Calculated properties

formula	space group	case	functional	total magnetic moment per atom [μB per atom]
CoZr$_{2}$Sc	-	(100) film, ca. 9 Å thick, in the ordered crystal's own setting, outermost Co sites occupied by Ir	LDA	0.00
MnAg$_{3}$F$_{7}$	-	(010) film, around 11 Å in thickness, indices relative to the ordered structure's axes	PBEsol	0.27
triclinic CuS$_{2}$C$_{2}$O$_{6}$F$_{6}$	P$\bar{1}$, #2	sheet, 2-layer slab	HSE06+D3(BJ)	0.06
triclinic Ga$_{4}$Ni$_{3}$CoPt$_{4}$	P$\bar{1}$, #2	-	r2SCAN	0.18